monoclinic CuZn2Au3Si2Te8 [P2, No. 3] was studied in DFT (r2SCAN), where its lattice thermal conductivity in its best direction at 300 K by the Boltzmann equation in r2SCAN equals 0.95 W/(m K). monoclinic nickel phosphorus trisulfide [C2/m, No. 12] (temperature: 300) was studied in r2SCAN+rVV10 (remark: without scattering by spins), where its lattice thermal conductivity in its best direction at 300 K by the Boltzmann equation in r2SCAN equals 13.59 W/(m K), its mean lattice thermal conductivity with one isotope of each element at 300 K by the Boltzmann equation in r2SCAN equals 9.44 W/(m K), its lattice thermal conductivity along a at 300 K by the Boltzmann equation in r2SCAN equals 13.58 W/(m K), its lattice thermal conductivity along b at 300 K by the Boltzmann equation in r2SCAN equals 12.15 W/(m K) and its lattice thermal conductivity along c at 300 K by the Boltzmann equation in r2SCAN equals 3.19 W/(m K). Within DFT (r2SCAN), Sn3O4 [P42/mbc] (temperature: 300) is found to have a lattice thermal conductivity in its best direction at 300 K by the Boltzmann equation in r2SCAN of 10.67 W/(m K), a mean lattice thermal conductivity with one isotope of each element at 300 K by the Boltzmann equation in r2SCAN of 7.23 W/(m K), a share of the heat-carrying phonons' scattering that is by four-phonon collisions at 300 K by the Boltzmann equation in r2SCAN of 7.3 %, a free path beyond which half of the heat is carried at 300 K by the Boltzmann equation in r2SCAN of 89.7 nm, a lattice thermal conductivity along a at 300 K by the Boltzmann equation in r2SCAN of 5.33 W/(m K) and a lattice thermal conductivity along b at 300 K by the Boltzmann equation in r2SCAN of 5.33 W/(m K). InAl2Sb3 [Cc] was studied in r2SCAN+rVV10, where its lattice thermal conductivity in its best direction at 300 K by the Boltzmann equation in r2SCAN equals 17.08 W/(m K). Within DFT (r2SCAN), ZnAl2GeSb4 [I-42m] (temperature: 300) is found to have a lattice thermal conductivity in its best direction at 300 K by the Boltzmann equation in r2SCAN of 27.27 W/(m K), a mean lattice thermal conductivity with one isotope of each element at 300 K by the Boltzmann equation in r2SCAN of 27.68 W/(m K), a share of the heat-carrying phonons' scattering that is by four-phonon collisions at 300 K by the Boltzmann equation in r2SCAN of 13.2 %, a free path beyond which half of the heat is carried at 300 K by the Boltzmann equation in r2SCAN of 909.1 nm, a lattice thermal conductivity along a at 300 K by the Boltzmann equation in r2SCAN of 27.27 W/(m K) and a lattice thermal conductivity along b at 300 K by the Boltzmann equation in r2SCAN of 27.27 W/(m K). trigonal ordered RbNaSnSbBr0.5Cl0.5 [P-3m1, No. 164] was studied in r2SCAN+rVV10, where its lattice thermal conductivity in its best direction at 300 K by the Boltzmann equation in r2SCAN equals 1.48 W/(m K). Within r2SCAN+rVV10, Cd2In6Sn2AsP9 [C2] is found to have a lattice thermal conductivity in its best direction at 300 K by the Boltzmann equation in r2SCAN of 18.35 W/(m K). Within DFT (r2SCAN), tetragonal ordered PtSe0.2S0.8 [P42/m, No. 84] (temperature: 300) is found to have a lattice thermal conductivity in its best direction at 300 K by the Boltzmann equation in r2SCAN of 48.42 W/(m K), a mean lattice thermal conductivity with one isotope of each element at 300 K by the Boltzmann equation in r2SCAN of 48.59 W/(m K), a share of the heat-carrying phonons' scattering that is by four-phonon collisions at 300 K by the Boltzmann equation in r2SCAN of 8.7 %, a free path beyond which half of the heat is carried at 300 K by the Boltzmann equation in r2SCAN of 179.4 nm, a lattice thermal conductivity along a at 300 K by the Boltzmann equation in r2SCAN of 48.42 W/(m K) and a lattice thermal conductivity along b at 300 K by the Boltzmann equation in r2SCAN of 48.42 W/(m K).